DFT results

We ran RPA+rSE@PBEsol//r2SCAN+rVV10 on HfCl4 adsorbed on α-cristobalite SiO2(101) with 4.9 Cl per nm² (coverage 0.61 per nm², intact) (remark: not checked against measurements) and found that its binding energy to the surface (negative if bound) is -0.40 eV. We ran r²SCAN on a S_Si center in Si (in its lowest form at each charge) and found that its isotropic elastic dipole in charge state +1 with the Fermi level at the VBM (positive for lattice expansion) is 0.1 eV.